First-principles data

Q: What does revPBE give for Mn4FeNiB4 in C2/m (remark: doubtful)?
A: The formation energy from the elements is -0.4 eV/atom.

Task: estimate the PET-OMat-S (machine-learned potential) result for orthorhombic HfTa3CN3 in Amm2, orthorhombic.
Answer: formation energy from the elements -1.1 eV/atom

Task: estimate the rev-vdW-DF2 result for trigonal ordered WS1.5Se0.5 in P3m1, trigonal.
Answer: formation energy from the elements -0.6 eV/atom

Q: What does DFT (r2SCAN) give for NaBiTe2 in Fdd2?
A: The formation energy from the elements is -0.6 eV/atom.